compound & space group & system & functional & remark & result \\
\hline
rhombohedral AlBiO$_6$Ru$_2$ & R3 & In on the Al site (In$_{\mathrm{Al}}$), substitution level 1/4 & DFT-PBEsol & - & energy of substitution 3.55 eV \\
PdNi2 & P-3m1 & (10-10) surface, 9.0 Å film & DFT-r2SCAN & - & net spin moment 0.66 Bohr magnetons per atom \\
cubic Al$_3$MgPd$_4$ & Im-3m & - & DFT-PBEsol & - & formation energy -0.87 eV per atom \\
orthorhombic Li$_2$SiO$_3$ (lithium metasilicate) & Cmc2$_1$ & (1 1 0)-oriented surface, 4.7 Å thick layer & DFT-r2SCAN & - & electron affinity 1.39 eV \\
monoclinic AuKS$_3$(0 0 1) & C2/c & 10.3 Å thick layer & DFT-PBEsol & - & electron affinity 3.25 eV \\
TaW3S5Se3 & Pm & neutral S vacancy (site 2 of 5), 24-atom cell & r2SCAN+D3(BJ)-ATM & - & mean density of states in a window of roughly ±0.4 eV centred on E$_F$ 0.262 states/eV per atom \\
TaNi6Cu5 & P2/m & (001) surface, 18.4 Å film & r2SCAN+rVV10 & - & surface energy γ 2.17 J m-2 \\
rhombohedral AlAsIn$_3$P$_3$ & R3m & Se on the As site (Se$_{\mathrm{As}}$) (next to 4 In), substitution level 1/6 & DFT (LDA) & - & computed largest spacing between adjacent energy levels near the Fermi level 0.372 eV; computed E$_{gap}$ (HOMO-LUMO) 0.000 eV \\
hexagonal Al$_3$MnSc$_3$Si$_2$(10-10) & P-62m & 17.1 Å thick layer & PBEsol+DMFT & not the ground state & maximum dynamically screened moment of a d shell in the paramagnetic state 2.257 μ_B; largest instantaneous d-shell magnetic moment 2.745 μ_B \\
Na3Ba3As2Bi & P-62m & - & HISS+SOC & - & computed minimum direct band gap 1.229 eV \\
rhombohedral KOsF$_6$ (potassium hexafluoroosmate(V)) & R-3 & neutral vacancy on the F sublattice (V$_{\mathrm{F}}$), 24-atom supercell & DFT-r2SCAN & - & computed largest spacing between adjacent energy levels near the Fermi level 0.537 eV; computed E$_{gap}$ (HOMO-LUMO) 0.537 eV \\
Sb2Ga2O4SeS & I4mm & - & DFT-r2SCAN & - & formation energy -1.26 eV per atom \\